First-principles data

Q: What does LAK on r2SCAN geometries give for an O atom (bonded to 2 Ga and 1 Zn; 3.16 Å from the defect) at an O vacancy (charge 0; the missing O was bonded to 2 Ga and 1 Zn; nearest metals Zn at 1.6 Å, Ga at 1.7 Å, Ga at 2.4 Å, Ga at 3.1 Å and Ga at 3.2 Å) in amorphous Ga-Zn-O with Ga:Zn = 2:1 (remark: such values missed their lab check; a learned potential made the glass)?
A: The quadrupole coupling C_Q of ¹⁷O is 4.77 MHz.

Task: estimate the LAK on r2SCAN geometries result for an O atom (bonded to 2 Ga and 1 Zn; 3.94 Å from the defect) at an O vacancy (charge +2; the missing O was bonded to 2 Ga and 2 Zn; nearest metals Ga at 2.2 Å, Zn at 2.4 Å, Zn at 2.5 Å, Ga at 2.6 Å and Ga at 3.2 Å) in amorphous Ga-Zn-O with Ga:Zn = 1:1 (remark: such values missed their lab check; a learned potential made the glass).
Answer: quadrupole coupling C_Q of ¹⁷O 4.77 MHz

Q: What does r2SCAN give for an O atom (bonded to 4 In; 3.34 Å from the defect) at an O vacancy (charge 0; the missing O was bonded to 3 In; nearest metals In at 1.6 Å, In at 1.9 Å, In at 2.3 Å, In at 3.3 Å and In at 3.5 Å) in amorphous In-Ga-O with In:Ga = 2:1 (remark: such values missed their lab check; a learned potential made the glass)?
A: The quadrupole coupling C_Q of ¹⁷O is 2.55 MHz and the field-gradient asymmetry η is 0.55.

Q: What does LAK on r2SCAN geometries give for an O atom (bonded to 2 In and 2 Zn; 3.28 Å from the defect) at an O vacancy (charge +2; the missing O was bonded to 3 In and 1 Zn; nearest metals In at 2.2 Å, In at 2.4 Å, In at 2.4 Å, Zn at 2.9 Å and Ga at 3.5 Å) in a-In–Ga–Zn–O with cation ratio In:Ga:Zn = 2:1:1 (remark: such values missed their lab check; a learned potential made the glass; includes a lasting rearrangement of the glass; the sign means little, as η is near 1)?
A: The quadrupole coupling C_Q of ¹⁷O is 1.74 MHz.

Q: What does r2SCAN give for an O atom (bonded to 3 In at 2.06 to 2.09 Å) in amorphous In-Zn-O with In:Zn = 2:1 (defect-free quenched configuration #8) (remark: such values missed their lab check; a learned potential made the glass)?
A: The quadrupole coupling C_Q of ¹⁷O is 5.18 MHz and the field-gradient asymmetry η is 0.33.

Task: estimate the HSE06 on r2SCAN geometries result for an O atom (neighbours Zn at 1.93 Å (which has 4 O), Zn at 1.94 Å (4 O), Zn at 1.96 Å (4 O), Zn at 2.05 Å (5 O); 2.56 Å from the defect) at an O vacancy (charge 0; the missing O was bonded to 1 Ga and 3 Zn; nearest metals Ga at 1.4 Å, Zn at 1.6 Å, Zn at 2.2 Å, Zn at 2.3 Å and Zn at 3.2 Å) in amorphous Ga-Zn-O with Ga:Zn = 1:2 (remark: such values missed their lab check; a learned potential made the glass).
Answer: quadrupole coupling C_Q of ¹⁷O -1.52 MHz and field-gradient asymmetry η 0.61

Task: estimate the r2SCAN result for an O atom (bonded to 4 In at 2.13 to 2.45 Å) in a-In–Ga–Zn–O with cation ratio In:Ga:Zn = 10:1:1 (defect-free quenched configuration #6) (remark: such values missed their lab check; a learned potential made the glass).
Answer: quadrupole coupling C_Q of ¹⁷O 2.32 MHz and field-gradient asymmetry η 0.74

Task: estimate the LAK on r2SCAN geometries result for an O atom (bonded to 1 In and 2 Ga; 2.79 Å from the defect) at an O vacancy (charge +2; the missing O was bonded to 1 In and 2 Ga; nearest metals Ga at 1.8 Å, In at 2.1 Å, Ga at 2.6 Å, Ga at 3.2 Å and In at 3.3 Å) in amorphous In-Ga-O with In:Ga = 1:2 (remark: such values missed their lab check; a learned potential made the glass; includes a lasting rearrangement of the glass).
Answer: quadrupole coupling C_Q of ¹⁷O 5.08 MHz

Q: What does r2SCAN give for an O atom (bonded to 3 Ga; 3.89 Å from the defect) at an O vacancy holding one H (charge -1; as H on metal; the missing O was bonded to 3 Ga; nearest metals Ga at 1.5 Å, Ga at 1.7 Å, Ga at 2.0 Å, Ga at 3.1 Å and Ga at 3.3 Å) in amorphous Ga₂O₃ (a-Ga₂O₃) (remark: such values missed their lab check; a learned potential made the glass; metals trap two of the electrons)?
A: The quadrupole coupling C_Q of ¹⁷O is 6.28 MHz and the field-gradient asymmetry η is 0.46.

Task: estimate the r2SCAN result for an O atom (bonded to 4 Zn; 2.97 Å from the defect) at an O vacancy holding one H (charge +1; as H on metal; the missing O was bonded to 4 Zn; nearest metals Zn at 1.9 Å, Zn at 2.0 Å, Zn at 2.1 Å, Zn at 2.7 Å and Zn at 3.4 Å) in amorphous In-Zn-O with In:Zn = 1:3 (remark: such values missed their lab check; a learned potential made the glass).
Answer: quadrupole coupling C_Q of ¹⁷O -2.70 MHz and field-gradient asymmetry η 0.64

Task: estimate the HSE06 on r2SCAN geometries result for an O atom (bonded to 1 In and 2 Ga at 1.86 to 2.10 Å) in a-In–Ga–Zn–O with cation ratio In:Ga:Zn = 2:3:1 (defect-free quenched configuration #3) (remark: such values missed their lab check; a learned potential made the glass).
Answer: quadrupole coupling C_Q of ¹⁷O 4.22 MHz

Q: What does r2SCAN give for an O atom (bonded to 3 In; 3.11 Å from the defect) at an O vacancy with one H 3.3 Å away (charge -1; as H on metal; the missing O was bonded to 3 In; the metals nearest to the vacant site are In at 1.4 Å, In at 1.9 Å, In at 2.3 Å, In at 3.1 Å and In at 3.8 Å) in amorphous In₂O₃ (a-In₂O₃) (remark: such values missed their lab check; a learned potential made the glass; metals trap two of the electrons, and in HSE06 such forms are almost never as stable as charge +1)?
A: The quadrupole coupling C_Q of ¹⁷O is 5.22 MHz and the field-gradient asymmetry η is 0.48.

Q: What does LAK on r2SCAN geometries give for an O atom (bonded to 4 Zn; 2.88 Å from the defect) at interstitial H (charge -1; as H on metal; nearest metals Zn at 1.6 Å, Zn at 1.7 Å, Ga at 3.3 Å, Zn at 3.4 Å and Zn at 3.5 Å) in amorphous Ga-Zn oxide (Ga:Zn = 1:5) (remark: such values missed their lab check; a learned potential made the glass; usually not the lowest form at this charge; includes a lasting rearrangement of the glass)?
A: The quadrupole coupling C_Q of ¹⁷O is 2.11 MHz.

Task: estimate the HSE06 on r2SCAN geometries result for an O atom (bonded to 1 In and 2 Ga; 3.00 Å from the defect) at an O vacancy with one H 4.3 Å away (charge -1; as H on metal; the missing O was bonded to 1 In and 2 Ga; the metals nearest to the vacant site are Ga at 1.6 Å, Ga at 1.7 Å, In at 1.8 Å, Ga at 2.7 Å and Ga at 4.2 Å) in amorphous In-Ga oxide (In:Ga = 1:1) (remark: such values missed their lab check; a learned potential made the glass; metals trap two of the electrons, and in HSE06 such forms are almost never as stable as charge +1).
Answer: quadrupole coupling C_Q of ¹⁷O 4.88 MHz

Task: estimate the HSE06 on r2SCAN geometries result for an O atom (bonded to 2 Ga; to 3 Ga without the defect; 3.72 Å from the defect) at an O vacancy (charge +2; the missing O was bonded to 3 Ga; nearest metals Ga at 2.0 Å, Ga at 2.2 Å, Ga at 2.2 Å, Ga at 3.1 Å and Ga at 3.6 Å) in amorphous Ga-Zn-O with Ga:Zn = 5:1 (remark: such values missed their lab check; a learned potential made the glass; the sign means little, as η is near 1).
Answer: quadrupole coupling C_Q of ¹⁷O 5.12 MHz

Q: What does HSE06 on r2SCAN geometries give for an O atom (bonded to 4 Zn; 3.09 Å from the defect) at interstitial H (charge +1; as a hydroxyl; nearest metals Zn at 2.4 Å, Zn at 2.4 Å, Zn at 2.5 Å, Ga at 2.6 Å and Zn at 2.6 Å) in a-In–Ga–Zn–O with cation ratio In:Ga:Zn = 1:3:6 (remark: such values missed their lab check; a learned potential made the glass)?
A: The quadrupole coupling C_Q of ¹⁷O is 2.16 MHz.

Task: estimate the HSE06 on r2SCAN geometries result for an O atom (bonded to 1 In and 3 Zn at 1.92 to 2.22 Å) in amorphous In-Zn-O with In:Zn = 1:2 (defect-free quenched configuration #5) (remark: such values missed their lab check; a learned potential made the glass).
Answer: quadrupole coupling C_Q of ¹⁷O 0.89 MHz

Q: What does HSE06 on r2SCAN geometries give for an O atom (neighbours Ga at 1.90 Å (which has 5 O), In at 2.01 Å (4 O), In at 2.03 Å (5 O); 2.67 Å from the defect) at an O vacancy (charge 0; the missing O was bonded to 4 In; nearest metals In at 1.9 Å, In at 2.3 Å, In at 2.6 Å, In at 2.6 Å and In at 2.8 Å) in a-In–Ga–Zn–O with cation ratio In:Ga:Zn = 3:1:1 (remark: such values missed their lab check; a learned potential made the glass; it may ionize in a larger cell)?
A: The quadrupole coupling C_Q of ¹⁷O is 5.94 MHz and the field-gradient asymmetry η is 0.23.

Q: What does LAK on r2SCAN geometries give for an O atom (bonded to 2 In and 1 Ga; 2.86 Å from the defect) at an O vacancy (charge +2; the missing O was bonded to 3 In; nearest metals In at 2.5 Å, In at 2.6 Å, In at 2.9 Å, Ga at 3.1 Å and In at 3.2 Å) in amorphous In-Ga-O with In:Ga = 3:1 (remark: such values missed their lab check; a learned potential made the glass; includes a lasting rearrangement of the glass)?
A: The quadrupole coupling C_Q of ¹⁷O is 5.97 MHz.

Task: estimate the r2SCAN result for an O atom (bonded to 1 In and 3 Zn; 3.51 Å from the defect) at an O vacancy (charge +2; the missing O was bonded to 4 Zn; nearest metals Zn at 1.9 Å, Zn at 2.0 Å, Zn at 2.2 Å, Zn at 2.5 Å and Zn at 3.4 Å) in a-In–Ga–Zn–O with cation ratio In:Ga:Zn = 1:1:4 (remark: such values missed their lab check; a learned potential made the glass; includes a lasting rearrangement of the glass).
Answer: quadrupole coupling C_Q of ¹⁷O 2.18 MHz and field-gradient asymmetry η 0.61

Task: estimate the LAK on r2SCAN geometries result for an O atom (bonded to 3 In and 1 Ga; 2.99 Å from the defect) at an O vacancy with one H 2.0 Å away (charge -1; as H on metal; the missing O was bonded to 3 In; the metals nearest to the vacant site are In at 1.7 Å, In at 1.7 Å, In at 2.2 Å, Ga at 3.6 Å and Ga at 3.6 Å) in a-In–Ga–Zn–O with cation ratio In:Ga:Zn = 3:1:2 (remark: such values missed their lab check; a learned potential made the glass; metals trap two of the electrons, and in HSE06 such forms are almost never as stable as charge +1; the sign means little, as η is near 1).
Answer: quadrupole coupling C_Q of ¹⁷O 1.51 MHz

Task: estimate the LAK on r2SCAN geometries result for an O atom (bonded to 4 In; 3.42 Å from the defect) at an O vacancy holding two H (charge +2; as one H on metal and a hydroxyl; the missing O was bonded to 2 In and 1 Zn; nearest metals Zn at 1.8 Å, In at 2.2 Å, In at 2.5 Å, In at 3.4 Å and In at 3.4 Å) in amorphous In-Zn-O with In:Zn = 5:1 (remark: such values missed their lab check; a learned potential made the glass; the sign means little, as η is near 1).
Answer: quadrupole coupling C_Q of ¹⁷O 1.43 MHz

Q: What does HSE06 on r2SCAN geometries give for an O atom (bonded to 2 Ga; 2.99 Å from the defect) at an O vacancy holding one H (charge -1; as H on metal; the missing O was bonded to 2 Ga and 1 Zn; nearest metals Ga at 1.3 Å, Ga at 1.7 Å, Zn at 2.1 Å, Ga at 3.0 Å and Ga at 3.5 Å) in a-In–Ga–Zn–O with cation ratio In:Ga:Zn = 1:4:1 (remark: such values missed their lab check; a learned potential made the glass; metals trap two of the electrons, and in HSE06 such forms are almost never as stable as charge +1)?
A: The quadrupole coupling C_Q of ¹⁷O is -5.27 MHz.

Q: What does r2SCAN give for an O atom (of a hydroxyl; neighbours Zn at 2.09 Å (which has 4 O), In at 2.16 Å (6 O), In at 2.32 Å (5 O); H at 0.995 Å; 1.0 Å from the defect) at interstitial H (charge +1; as a hydroxyl; nearest metals Zn at 2.5 Å, Zn at 2.5 Å, In at 2.7 Å, In at 2.7 Å and In at 2.7 Å) in a-In–Ga–Zn–O with cation ratio In:Ga:Zn = 1:1:2 (remark: such values missed their lab check; a learned potential made the glass; includes a lasting rearrangement of the glass)?
A: The quadrupole coupling C_Q of ¹⁷O is -4.41 MHz and the field-gradient asymmetry η is 0.59.

Task: estimate the LAK on r2SCAN geometries result for an O atom (bonded to 2 In and 1 Zn; 3.96 Å from the defect) at interstitial H (charge +1; as a hydroxyl; nearest metals Ga at 2.4 Å, Ga at 2.6 Å, In at 2.8 Å, In at 3.1 Å and Zn at 3.3 Å) in low-density non-crystalline InGaZnO₄ (mass density 5.24 g/cm³) (remark: such values missed their lab check; a learned potential made the glass; includes a lasting rearrangement of the glass).
Answer: quadrupole coupling C_Q of ¹⁷O 5.29 MHz

Q: What does r2SCAN give for an O atom (bonded to 2 Ga and 1 Zn; 3.87 Å from the defect) at an O vacancy with one H 3.5 Å away (charge -1; as H on metal; the missing O was bonded to 1 In and 2 Ga; the metals nearest to the vacant site are In at 1.5 Å, Ga at 1.7 Å, In at 2.6 Å, Ga at 2.9 Å and Ga at 3.2 Å) in amorphous In-Ga-Zn oxide (In:Ga:Zn = 1:2:1) (remark: such values missed their lab check; a learned potential made the glass; metals trap two of the electrons, and in HSE06 such forms are almost never as stable as charge +1)?
A: The quadrupole coupling C_Q of ¹⁷O is 5.33 MHz and the field-gradient asymmetry η is 0.68.

Task: estimate the HSE06 on r2SCAN geometries result for an O atom (bonded to 1 In and 3 Zn at 1.98 to 2.15 Å) in amorphous In-Zn oxide (In:Zn = 1:5) (defect-free, quenched sample 3) (remark: such values missed their lab check; a learned potential made the glass).
Answer: quadrupole coupling C_Q of ¹⁷O 2.50 MHz

Q: What does HSE06 on r2SCAN geometries give for an O atom (bonded to 1 In and 2 Ga; 3.99 Å from the defect) at an O vacancy (charge +2; the missing O was bonded to 1 In and 2 Ga; nearest metals In at 1.9 Å, Ga at 2.0 Å, Ga at 2.6 Å, Ga at 2.7 Å and In at 3.3 Å) in amorphous In-Ga-O with In:Ga = 1:5 (remark: such values missed their lab check; a learned potential made the glass; includes a lasting rearrangement of the glass)?
A: The quadrupole coupling C_Q of ¹⁷O is 6.31 MHz.

Q: What does HSE06 on r2SCAN geometries give for an O atom (bonded to 4 Zn at 1.85 to 2.03 Å) in a-In–Ga–Zn–O with cation ratio In:Ga:Zn = 2:1:3 (defect-free quenched configuration #5) (remark: such values missed their lab check; a learned potential made the glass; the sign means little, as η is near 1)?
A: The quadrupole coupling C_Q of ¹⁷O is 1.88 MHz.

Q: What does r2SCAN give for an O atom (bonded to 4 Zn at 1.88 to 2.01 Å) in a-In–Ga–Zn–O with cation ratio In:Ga:Zn = 5:1:6 (defect-free quenched configuration #6) (remark: such values missed their lab check; a learned potential made the glass)?
A: The quadrupole coupling C_Q of ¹⁷O is 2.59 MHz and the field-gradient asymmetry η is 0.69.

Q: What does LAK on r2SCAN geometries give for an O atom (bonded to 1 In, 1 Ga and 1 Zn; 3.52 Å from the defect) at interstitial H (charge -1; as a hydroxyl; nearest metals Ga at 2.4 Å, In at 2.5 Å, In at 2.8 Å, In at 3.0 Å and In at 3.6 Å) in a-In–Ga–Zn–O with cation ratio In:Ga:Zn = 3:2:1 (remark: such values missed their lab check; a learned potential made the glass; it may ionize in a larger cell; metals trap two of the electrons, and in HSE06 such forms are almost never as stable as charge +1)?
A: The quadrupole coupling C_Q of ¹⁷O is 3.74 MHz.